Ge(001)-(2×1):H surface, apart from the reacting sites, reaction Si2H6(g) → SiH3* + SiH3* (dissociative adsorption; SiH3 goes to the Ge atom and SiH3 to the Si atom) at the two atoms of one dimer (bare Ge and bare Si), slab model with a 2.56 nm² lateral cell by r2SCAN+rVV10 → d(Si–Ge) at the TS (bond formed) 2.61 Å, R(Si-Si) in the transition-state geometry, new bond 2.48 Å, R(Si-Si) in the transition-state geometry, bond broken 2.48 Å, lower bound on the magnitude of the imaginary frequency at the transition state 150 cm^-1
2×1-reconstructed clean Ge(001) surface at +1.5% biaxial in-plane strain, reaction SiHCl3(g) → SiHCl2* + Cl* (dissociative adsorption; the two halves go to facing atoms of two dimer rows) at whichever two nearby dimer atoms give the lowest path (bare Ge and bare Ge), slab model with a 2.64 nm² lateral cell by r2SCAN+rVV10 → d(Si–Ge) at the TS (bond formed) 2.91 Å, d(Cl–Ge) at the TS (bond formed) 2.58 Å, TS bond length of the Si–Cl bond that is cleaved 2.18 Å, lower bound on the magnitude of the imaginary frequency at the transition state 80 cm^-1